Simulation summary

Compound  Space group  Case  Method  Volume per atom [Å³/atom]
SrRhGaGe  Pnma  treated as non-magnetic  r²SCAN  21
Sc2Co3Si4  Cmce  -  r²SCAN  13
Au₃Ga₂  P4₁32  -  r²SCAN  17
MoOsB₄  Pmm2  -  r²SCAN  9